First-principles data

According to r2SCAN, Mg3Fe8Cd (R3m) has a shear modulus of 46 GPa and a Young's modulus of 120 GPa.

At the r2SCAN level, Cu$_2$GaSc$_3$ (P$\bar{3}$m1, #164) shows a shear modulus of 42 GPa and a Young's modulus of 110 GPa.

At the PBEsol level, AsRhTi (Pnma, #62) shows a shear modulus of 87 GPa and a Young's modulus of 228 GPa.

At the r2SCAN level, Hf$_2$OZr (P6$_3$/mmc, #194) shows a shear modulus of 71 GPa and a Young's modulus of 183 GPa.

According to r²SCAN+rVV10, CaCdSe$_4$Zn$_2$ (I$\bar{4}$2m, #121) has a shear modulus of 12 GPa and a Young's modulus of 33 GPa.

According to r2SCAN, BNa$_2$Pd$_6$ (Fm$\bar{3}$m, #225) has a shear modulus of 35 GPa and a Young's modulus of 97 GPa.

At the r²SCAN+rVV10 level, La$_2$Sb (I4/mmm, #139) shows a shear modulus of 31 GPa and a Young's modulus of 78 GPa.

According to r2SCAN, AsGeN$_3$ (P2$_1$, #4) has a shear modulus of 71 GPa and a Young's modulus of 172 GPa.